Calculated properties

Ag₂In₄Ga (space group #12) was studied in r²SCAN, where its elastic stiffness constant C11 equals 77.3 GPa, its elastic stiffness constant C12 equals 41.6 GPa, its elastic stiffness constant C13 equals 46.4 GPa, its elastic stiffness constant C22 equals 71.9 GPa, its elastic stiffness constant C23 equals 42.6 GPa and its elastic stiffness constant C33 equals 92.6 GPa.
Within r²SCAN, Ca₃Zn₂P₄ (space group #12) is found to have an elastic stiffness constant C11 of 133 GPa, an elastic stiffness constant C12 of 28.4 GPa, an elastic stiffness constant C13 of 31.1 GPa, an elastic stiffness constant C22 of 129 GPa, an elastic stiffness constant C23 of 43.9 GPa and an elastic stiffness constant C33 of 122 GPa.
Within r²SCAN, SrSnSi₃O₉ (space group #188) is found to have an elastic stiffness constant C11 of 184 GPa, an elastic stiffness constant C12 of 72.2 GPa, an elastic stiffness constant C13 of 87.8 GPa, an elastic stiffness constant C33 of 219 GPa and an elastic stiffness constant C44 of 53.8 GPa.
La₈Sn₅Te (space group #82) was studied in r²SCAN, where its elastic stiffness constant C16 equals 0.2 GPa.
Cu₂GeO₃ (space group #9) was studied in r²SCAN, where its elastic stiffness constant C46 equals -17.0 GPa.
BaNiRu2O8 (space group C2/m) was studied in r2SCAN+U, where its elastic stiffness constant C11 equals 55.5 GPa, its elastic stiffness constant C12 equals 23.4 GPa, its elastic stiffness constant C13 equals 19.8 GPa, its elastic stiffness constant C22 equals 118 GPa, its elastic stiffness constant C23 equals 47.8 GPa and its elastic stiffness constant C33 equals 82.1 GPa.
Within r²SCAN, YHf₂N₃ (space group #164) is found to have an elastic stiffness constant C11 of 460 GPa, an elastic stiffness constant C12 of 119 GPa, an elastic stiffness constant C13 of 142 GPa, an elastic stiffness constant C33 of 440 GPa, an elastic stiffness constant C44 of 184 GPa and an elastic stiffness constant C14 of 25.8 GPa.
Within r2SCAN+rVV10, Sr₂Sn(Se₄)(OH)₆·6H₂O (space group #2) is found to have an elastic stiffness constant C45 of 1.0 GPa, an elastic stiffness constant C46 of -1.7 GPa and an elastic stiffness constant C56 of -1.1 GPa.
Within r2SCAN+rVV10, Ca₂Bi (space group #139) is found to have an elastic stiffness constant C11 of 64.8 GPa, an elastic stiffness constant C12 of 17.3 GPa, an elastic stiffness constant C13 of 16.9 GPa, an elastic stiffness constant C33 of 91.4 GPa, an elastic stiffness constant C44 of 25.5 GPa and an elastic stiffness constant C66 of 31.8 GPa.
Within r²SCAN, Y₂MgCo₂ (space group #15) is found to have an elastic stiffness constant C44 of 30.8 GPa, an elastic stiffness constant C55 of 35.2 GPa, an elastic stiffness constant C66 of 34.7 GPa, an elastic stiffness constant C15 of -14.4 GPa, an elastic stiffness constant C25 of -2.9 GPa and an elastic stiffness constant C35 of 6.5 GPa.
Within r²SCAN, Ca₂CuP₂ (space group #12) is found to have an elastic stiffness constant C11 of 116 GPa, an elastic stiffness constant C12 of 23.6 GPa, an elastic stiffness constant C13 of 56.2 GPa, an elastic stiffness constant C22 of 170 GPa, an elastic stiffness constant C23 of 34.8 GPa and an elastic stiffness constant C33 of 118 GPa.
Within r2SCAN+U, NiMoO4 (space group Cmcm) is found to have an elastic stiffness constant C44 of 56.6 GPa, an elastic stiffness constant C55 of 43.7 GPa and an elastic stiffness constant C66 of 43.1 GPa.
Within r²SCAN, Zn2Ge3O8 (space group C2/m) is found to have an elastic stiffness constant C46 of -24.0 GPa.
Within r²SCAN, FeNi₉Pt₂ (space group #123) is found to have an elastic stiffness constant C11 of 305 GPa, an elastic stiffness constant C12 of 179 GPa, an elastic stiffness constant C13 of 179 GPa, an elastic stiffness constant C33 of 299 GPa, an elastic stiffness constant C44 of 130 GPa and an elastic stiffness constant C66 of 134 GPa.
SrAu₄ (space group #139) was studied in r²SCAN (remark: elastically unstable), where its elastic stiffness constant C11 equals 133 GPa, its elastic stiffness constant C12 equals 97.5 GPa, its elastic stiffness constant C13 equals 58.2 GPa, its elastic stiffness constant C33 equals 99.6 GPa, its elastic stiffness constant C44 equals -2.6 GPa and its elastic stiffness constant C66 equals 11.2 GPa.
Within r2SCAN+rVV10, C4H14N2O6P2Zn2 (space group P21/c) is found to have an elastic stiffness constant C44 of 12.0 GPa, an elastic stiffness constant C55 of 21.4 GPa, an elastic stiffness constant C66 of 3.4 GPa, an elastic stiffness constant C15 of 7.8 GPa, an elastic stiffness constant C25 of 9.6 GPa and an elastic stiffness constant C35 of 2.0 GPa.
Within r²SCAN, Ho₂CuB₄O₁₀ (space group #14) is found to have an elastic stiffness constant C46 of -0.4 GPa.
Sm2Cu(SO4)2(TeO3)2 (space group P-1) was studied in r²SCAN, where its elastic stiffness constant C11 equals 121 GPa, its elastic stiffness constant C12 equals 24.5 GPa, its elastic stiffness constant C13 equals 41.5 GPa, its elastic stiffness constant C22 equals 103 GPa, its elastic stiffness constant C23 equals 39.1 GPa and its elastic stiffness constant C33 equals 84.8 GPa.
Ta₅NbC₄ (space group #12) was studied in r²SCAN, where its elastic stiffness constant C11 equals 521 GPa, its elastic stiffness constant C12 equals 136 GPa, its elastic stiffness constant C13 equals 165 GPa, its elastic stiffness constant C22 equals 529 GPa, its elastic stiffness constant C23 equals 173 GPa and its elastic stiffness constant C33 equals 461 GPa.
Within r²SCAN, h-ZrRuP (space group P-62m) is found to have an elastic stiffness constant C11 of 351 GPa, an elastic stiffness constant C12 of 150 GPa, an elastic stiffness constant C13 of 171 GPa, an elastic stiffness constant C33 of 328 GPa and an elastic stiffness constant C44 of 99.4 GPa.
Within r²SCAN, polar orthorhombic zirconium(IV) oxide is found to have an elastic stiffness constant C44 of 86.1 GPa, an elastic stiffness constant C55 of 83.9 GPa and an elastic stiffness constant C66 of 121 GPa.
Y₃RhIr₂ZnIn₂ (space group #38) was studied in r²SCAN, where its elastic stiffness constant C44 equals 31.6 GPa, its elastic stiffness constant C55 equals 52.1 GPa and its elastic stiffness constant C66 equals 49.1 GPa.
Within r2SCAN+U, CrSnO4 (space group P21/c) is found to have an elastic stiffness constant C46 of -49.2 GPa.
Fe₄RhPt (space group #65) was studied in r²SCAN, where its elastic stiffness constant C11 equals 316 GPa, its elastic stiffness constant C12 equals 163 GPa, its elastic stiffness constant C13 equals 136 GPa, its elastic stiffness constant C22 equals 253 GPa, its elastic stiffness constant C23 equals 165 GPa and its elastic stiffness constant C33 equals 314 GPa.